Calculated properties

| Formula | Space group | System | Functional | Remark | Result |
|---|---|---|---|---|---|
| ferroelectric LiNbO3 | R3c, rhombohedral | Fe on the Li site | HSE06 | less sure for a partly filled d or f shell; a charge may not be stable; the host's gap is unsure; this method missed its lab check | (+4/+3) defect level above the top of the valence band 0.93 eV; (+4/+3) defect level below the bottom of the conduction band 4.20 eV; (+3/+2) defect level above the top of the valence band 0.93 eV; (+3/+2) defect level below the bottom of the conduction band 4.20 eV; (+1/0) defect level above the top of the valence band 4.66 eV; (+1/0) defect level below the bottom of the conduction band 0.47 eV |
| interstitial O near the SiO2/(001) Si interface compressed biaxially by 1.5% | - | 0.1 Å deep in the Si from interface 1, bonds to 2 Si at charge 0 vs. 2 Si at charge -2 | HSE06 | one site in one model; its rebonding leaves an atom further out short of a bond; this method missed its lab check | effective U for charge state -1 -2.70 eV |
| bare (010) surface of β-Ga2O3 | - | etch step CH3F(g) → CH3 (on 1 O) + F (on 2 Ga), with the surface's Ga-O parted (CH3F breaking its C-F bond), simulation box with 1.37 nm² in-plane area | r2SCAN+rVV10 | the surface is metastable, as it has a lower form | zero-point energy term ΔZPE in the reaction barrier from the adsorbed state -0.08 eV; ZPE correction to the transition-state energy relative to the separated reactants -0.03 eV; zero-point energy correction to the adsorption energy prior to reaction 0.05 eV; vibrational zero-point correction to the product energy with respect to the infinitely separated reactants 0.07 eV |
| amorphous In-Ga-Zn oxide (In:Ga:Zn = 2:1:3) | - | Zn atom (bonded to 4 O; 3.24 Å from the defect) at an O vacancy holding one H (charge -1; as H on metal; the missing O was bonded to 1 In, 1 Ga and 1 Zn; nearest metals Zn at 1.7 Å, Ga at 1.7 Å, In at 2.3 Å, In at 2.8 Å and Zn at 3.2 Å) | r²SCAN | not checked against measurements; a learned potential made the glass; it may ionize in a larger cell; metals trap two of the electrons, and in HSE06 such forms are almost never as stable as charge +1; without the cell's charged background, about 0.2 eV higher per unit of positive charge; with the core hole its sign may differ | initial-state ΔBE(Zn 1s) vs. the Zn mean in the defect-free film -0.14 eV; Zn 1s binding energy shift in the initial-state approximation, relative to the same atom without the defect -0.13 eV |
| the reaction Si3H8* → SiH3SiH2* + SiH3* on Si-terminated IrSi(011) (axes b < a < c) precovered with 8.9 Cl per nm² | - | 1.57 nm² cell | harmonic transition-state theory on RPBE//rev-vdW-DF2 | only an estimate, as no saddle converged | log10 of the reverse reaction rate per site in s⁻¹ at unit coverages and 300 °C -11.2; log10 γ (reaction probability per gas-phase collision with the surface, no blocking by the layer, 300 °C) -29.5 |
| wurtzite AlN | P63mc | interstitial Al, net spin 1 μB at charge 0 and 0 μB at charge -1, in a metastable form at charge 0 | DD-r2SCAN | such values missed their lab check | E_abs for electron photoemission to the conduction band from q = -1 (vertical) 2.09 eV; vertical emission energy for radiative capture of a hole by the defect in charge state -1 4.56 eV; vertical hole photoionization energy of the defect in charge state 0 6.60 eV |
| clean Pt(111) single-crystal surface | - | ordered monolayer of the thiol C11H25NS (R-SH → RS* + ½ H2, R = 11-aminoundecyl), packing density 4.28 molecules/nm², 2 per supercell | rev-vdW-DF2 | this kind of calculation missed its lab check; such tilts were far too large | mean chain tilt from the substrate normal 40.5 ° |
| amorphous In-Ga oxide (In:Ga = 3:1) | - | O atom (of those within 4 Å) whose 1s level changes most at an O vacancy holding one H (charge -1; with two electrons trapped on metals) | r²SCAN | such values missed their lab check; a learned potential made the glass; most sites may ionize in a larger cell; some sites aren't minima in HSE06; some sites include a lasting rearrangement of the glass; most sites are probably less stable than at charge +1 | ¹⁷O C_Q magnitude (mean of 18 sites) 3.76 MHz; min abs(C_Q) of ¹⁷O over 18 sites 1.62 MHz; 18-site maximum of the magnitude of C_Q = eQV_zz/h for O-17 6.15 MHz; ¹⁷O NQCC (C_Q) magnitude scatter (1σ, N = 18 sites) 1.45 MHz; absolute value of C_Q(¹⁷O), averaged over the 5 sites with 2 In + 1 Ga coordination 4.79 MHz; ¹⁷O quadrupole coupling constant magnitude C_Q averaged over the 7 sites where the ¹⁷O bonds to 3 In 4.14 MHz |
| non-crystalline Ga-Zn oxide of metal composition Ga:Zn = 1:2 | - | Ga atom (bonded to 4 O; 3.34 Å from the defect) at interstitial H (charge -1; as a hydroxyl; nearest metals Ga at 2.4 Å, Ga at 2.6 Å, Zn at 2.6 Å, Zn at 2.8 Å and Zn at 3.0 Å) | r²SCAN | such values missed their lab check; a learned potential made the glass; metals trap two of the electrons, and in HSE06 such forms are almost never as stable as charge +1; the sign means little, as η is near 1 | ⁷¹Ga C_Q 23.0 MHz; quadrupolar asymmetry parameter ηQ 0.95 |
| InGaZnO4 (amorphous, quench rate = 3 K/ps) | - | In atom (bonded to 5 O; 2.62 Å from the defect) (the higher in coupling of 2 such) at interstitial H (charge +1; as a hydroxyl; nearest metals In at 2.6 Å, In at 2.6 Å, In at 2.6 Å, Zn at 2.7 Å and Zn at 3.0 Å) | r²SCAN | such values missed their lab check, which had only other elements; a learned potential made the glass | ¹¹⁵In quadrupole coupling C_Q (eQV_zz/h) -210 MHz; quadrupolar asymmetry parameter ηQ 0.69 |
| B at an Zr site in a-Zr41Si11N48 | - | avg. over sites | PBEsol on r2SCAN geometries | not checked against measurements; a learned potential made the glass | substitution energy relative to bulk B and bulk Zr 2.62 eV |
| gaseous MoH | - | name: molybdenum monohydride | binary-encounter-Bethe (BEB) theory on G0W0 levels//ωB97X-D3(BJ) | not checked against measurements | Maxwellian electron-impact ionization rate coefficient at Te = 2 eV 9.4e-16 m³/s; Maxwellian electron-impact ionization rate coefficient at Te = 3 eV 5.1e-15 m³/s; Maxwellian electron-impact ionization rate coefficient at Te = 5 eV 2.2e-14 m³/s; Maxwellian electron-impact ionization rate coefficient at Te = 10 eV 8e-14 m³/s |
| zinc blende Zn0.67Mg0.33O doped with Ga on 4.17% of cation sites, charge-compensated by cation vacancies on 2.08% of cation sites | - | zero stress, one Zn29Mg16Ga2O48 special quasirandom structure (SQS) | LDA | the same calculation in HSE06 missed its lab check | computed bandgap (counting any defect levels) 1.18 eV |
| a-InGaZnO (In:Ga:Zn = 2:3:1) | - | Ga atom (bonded to 4 O; 3.96 Å from the defect) at an O vacancy holding one H (charge +1; as H on metal; the missing O was bonded to 1 In, 2 Ga and 1 Zn; nearest metals Ga at 1.8 Å, Zn at 2.2 Å, In at 2.4 Å, Ga at 3.1 Å and Zn at 3.5 Å) | r²SCAN | such values missed their lab check; a learned potential made the glass; includes a lasting rearrangement of the glass; the sign means little, as η is near 1 | ⁷¹Ga C_Q 19.9 MHz; quadrupolar asymmetry parameter ηQ 0.92 |
| otherwise clean GaAs(110) | - | reaction CH3* + H* → CH4(g) (recombinative desorption) at two top atoms that face each other across a trough (Ga-CH3 and As-H), 1.35 nm² cell | r2SCAN+rVV10 | - | change in activation barrier due to zero-point energy -0.07 eV; zero-point energy correction to the reaction energy to the separated products 0.04 eV |
| V_O with added N near the a-HfO2/a-SiO2 interface | - | 1.5 Å from interface 1 on the amorphous SiO2 side | r²SCAN | one site in one model; shallow levels aren't counted | thermodynamically stable charge state with EF at the valence band maximum of amorphous HfO2 1 e; q(EF = E_CBM), a-HfO2 -1 e |